We ran rev-vdW-DF2//r2SCAN+rVV10 on the removal of one surface atom as ZrF4(g) on rearranged form of bare monoclinic ZrO2(001), after replacing 8.4 O per nm² by 2 F each (1.07 nm² cell) (remark: not checked against measurements; a rebuilt layer, which a real surface needn't reach; an upper bound) and found that its removal energy (at the easiest site found, with any ligands taken from the surface) is 2.71 eV.

When the removal of one surface atom as H2O(g) on initially clean anatase TiO₂(001) after adsorption of 5.5 HBr/nm² (1.28 nm² slab cell) is calculated with HSE06//r2SCAN+rVV10 (remark: not checked against measurements; a rebuilt layer, which a real surface needn't reach; an upper bound; the starting surface has a lower form), the removal energy (at the easiest site found, with any ligands taken from the surface) is 0.75 eV.

When the removal of one surface atom as GeF2(g) on Ge(100)(2×1)-H (one H atop each dimer atom) with 6.3 F per nm² substituted for H (1.28 nm² slab cell) is calculated with HSE06//r2SCAN+rVV10 (remark: not checked against measurements; an upper bound), the removal energy (at the easiest site found, with any ligands taken from the surface) is 2.62 eV.

We ran rev-vdW-DF2//r2SCAN+rVV10 on the removal of one surface atom as GaO(g) on GaAs (110) surface, bare before adsorption, with 13.3 × 10¹⁴ O atoms/cm² adsorbed (1.35 nm² slab cell) (remark: not checked against measurements; a rebuilt layer, which a real surface needn't reach; an upper bound) and found that its removal energy (at the easiest site found, with any ligands taken from the surface) is 4.69 eV.

We ran r2SCAN+rVV10 on the removal of one surface atom as H2O(g) on initially bare rutile GeO2(110), after adsorbing 3.7 HCl per nm² (1.07 nm² cell) (remark: not checked against measurements; an upper bound; sensitive to the slab's thickness) and found that its removal energy (at the easiest site found, with any ligands taken from the surface) is 3.49 eV.

We ran HSE06//r2SCAN+rVV10 on the removal of one surface atom as GaBr3(g) on initially bare GaN(101̄0) after substitution of 3.0 N per nm², each by 3 Br (0.99 nm² slab cell) (remark: not checked against measurements; a rebuilt layer, which a real surface needn't reach; an upper bound) and found that its removal energy (at the easiest site found, with any ligands taken from the surface) is 1.83 eV.

We ran r2SCAN+rVV10 on the removal of one surface atom as Ag(g) on initially bare Ag(100), after adsorbing 24.1 O per nm² (1.33 nm² cell) (remark: not checked against measurements; a rebuilt layer, which a real surface needn't reach; an upper bound; the slab may be too thin) and found that its removal energy (at the easiest site found, with any ligands taken from the surface) is 3.39 eV.

When the removal of one surface atom as CCl(g) on diamond(100)-(2×1), with one H on each dimer atom, after replacing 1.0 H per nm² by Cl (1.01 nm² slab cell) is calculated with RPBE//r2SCAN+rVV10 (remark: not checked against measurements; an upper bound), the removal energy (at the easiest site found, with any ligands taken from the surface) is 8.14 eV.

We ran RPBE//r2SCAN+rVV10 on the removal of one surface atom as NH3(g) on AlN(0001) with three F for every four top Al atoms, after adsorption of 6.0 HF per nm² (1.00 nm² slab cell) (remark: not checked against measurements; a rebuilt layer, which a real surface needn't reach; an upper bound; the polar slab has an unscreened field) and found that its removal energy (at the easiest site found, with any ligands taken from the surface) is 1.67 eV.

We ran RPBE//r2SCAN+rVV10 on the removal of one surface atom as SiF2(g) on OH-terminated Si(111) (one OH per top Si) with 5.2 OH per nm² replaced by F (1.15 nm² slab cell) (remark: not checked against measurements; an upper bound) and found that its removal energy (at the easiest site found, with any ligands taken from the surface) is 4.07 eV.

When the removal of one surface atom as InO(g) on InP (110) surface, bare before adsorption, with 24.5 × 10¹⁴ O atoms/cm² adsorbed (1.47 nm² slab cell) is calculated with RPBE//r2SCAN+rVV10 (remark: not checked against measurements; a rebuilt layer, which a real surface needn't reach; an upper bound), the removal energy (at the easiest site found, with any ligands taken from the surface) is 3.77 eV.

When the removal of one surface atom as H2O(g) on reconstructed hydroxylated (0001) surface of hexagonal La₂O₃, carrying OH groups, following adsorption of 6.7 HCl per nm² (1.20 nm² slab cell) is calculated with HSE06//r2SCAN+rVV10 (remark: not checked against measurements; a rebuilt layer, which a real surface needn't reach; an upper bound), the removal energy (at the easiest site found, with any ligands taken from the surface) is 1.62 eV.

We ran rev-vdW-DF2//r2SCAN+rVV10 on the removal of one surface atom as Al(g) on N/Al(100) with 3.1 N atoms nm⁻² adsorbed on the originally clean surface (1.27 nm² slab cell) (remark: not checked against measurements; a rebuilt layer, which a real surface needn't reach; an upper bound) and found that its removal energy (at the easiest site found, with any ligands taken from the surface) is 3.96 eV.

When the removal of one surface atom as H2O(g) on HBr-dosed m-WO₃(001), initially clean, at an uptake of 5.5 HBr nm⁻² (1.08 nm² slab cell) is calculated with HSE06//r2SCAN+rVV10 (remark: not checked against measurements; an upper bound), the removal energy (at the easiest site found, with any ligands taken from the surface) is 0.93 eV.

When the removal of one surface atom as Ir(g) on initially bare Ir(111), after adsorbing 7.9 O per nm² (0.76 nm² cell) is calculated with RPBE//r2SCAN+rVV10 (remark: not checked against measurements; an upper bound), the removal energy (at the easiest site found, with any ligands taken from the surface) is 7.02 eV.

We ran RPBE//r2SCAN+rVV10 on the removal of one surface atom as NbO(g) on initially pristine NbN (100), with 2.6 N per nm² replaced by O (0.78 nm² slab cell) (remark: not checked against measurements; a rebuilt layer, which a real surface needn't reach; an upper bound) and found that its removal energy (at the easiest site found, with any ligands taken from the surface) is 5.66 eV.